With HSE06, we obtain for Ga2S3 [C2/c] a theoretical lowest direct bandgap of 1.18 eV and a theoretical band gap with SOC of 0.87 eV. Experiment gives Ga2S3 (Cc) a band gap of 3.4 eV.